Calculated properties

- TiMgAg₂S₄ in No. 82: DFT (r2SCAN) modulus of rigidity (G) 12.8 GPa, elastic modulus 35.9 GPa, Poisson's ratio σ 0.40, volumetric mass density 3.80 g/cm³, hydrostatic bulk modulus 60.0 GPa, universal anisotropy factor A_U 0.39
- Pd₅Hf in No. 12: DFT (r2SCAN) average imaginary part of the interband relative permittivity (800–2500 nm) 34